DFT results

compound  case  functional  remark  isotropic ⁹¹Zr hyperfine coupling a [MHz]
m-zirconium oxide  Cl–F defect pair (Cl_O–F_i), charge +1, spin 1/2, on the O site with 3 Zr at a mean 2.09 Å, about C1 symmetry, nucleus: Zr with 7 O at 2.04 to 2.36 Å and 1 Cl at 2.92 Å, 2.18 Å from the atom with the most spin  PBEsol on HSE06 geometries  this charge is never the stable one; the isotropic part is numerically unsure by about 3 MHz; the isotropic part lacks core polarization  4.56